First-principles data

| Crystal | Symmetry | Method | Remark | net magnetization [μB per atom] |
|---|---|---|---|---|
| monoclinic molybdenum(IV) oxide | P2_1/c, No. 14 | DFT-r2SCAN | - | 0.0 |
| strontium lutetium oxide | Pnma, No. 62 | DFT-HSE06 | - | 0.0 |
| TlSbBr4 | P2/c, No. 13 | DFT-PBE | - | 0.0 |
| trilithium niobate | Pnma, No. 62 | DFT-HSE06 | - | 0.0 |
| LiCrBO4 | I-4, No. 82 | DFT-PBE | - | 0.0 |
| TlMnCrF6 | F-43m, No. 216 | DFT-PBE | - | 0.9 |
| PdTlPb6 | Cm, No. 8 | DFT-r2SCAN | - | 0.0 |
| La2BeNiO6 | Fm-3m, No. 225 | r²SCAN+U | - | 0.0 |
| LiReF8 | P4/nnc, No. 126 | DFT-r2SCAN | - | 0.0 |
| sodium metathioantimonite | C2, No. 5 | r²SCAN+rVV10 | - | 0.0 |
| ordered SrMnSb0.5As1.5 | Pmn2_1, No. 31 | r²SCAN+rVV10 | - | 0.0 |
| cubic perovskite SrTaO3 | Pm-3m, No. 221 | DFT-r2SCAN | - | 0.0 |
| GdCI | C2/m, No. 12 | r²SCAN+rVV10 | - | 0.0 |
| MgTiGa6 | Fm-3m, No. 225 | DFT-r2SCAN | - | 0.0 |
| Sc2FeRh4SiB2 | P4/mbm, No. 127 | DFT-r2SCAN | the magnetic order is undecided | 0.0 |
| ScCoGaAl4 | P4/mmm, No. 123 | DFT-r2SCAN | - | 0.0 |
| zirconium(III) chloride | Pnma, No. 62 | r²SCAN+D4 | - | 0.0 |
| lithium permanganate | Cmcm, No. 63 | DFT-r2SCAN | - | 0.0 |
| Ra2ScNbO6 | Fm-3m, No. 225 | DFT-r2SCAN | - | 0.0 |
| NaHgSb | P6_3/mmc, No. 194 | DFT-r2SCAN | - | 0.0 |
| La2Co14Zn3 | R3m, No. 160 | DFT-r2SCAN | - | 1.2 |
| elpasolite K2LiInF6 | - | PBE0 | - | 0.0 |
| ZrTcP | Pnma, No. 62 | DFT-r2SCAN | - | 0.0 |
| Ti(SeO3)2 | P2_1/c, No. 14 | DFT-r2SCAN | - | 0.0 |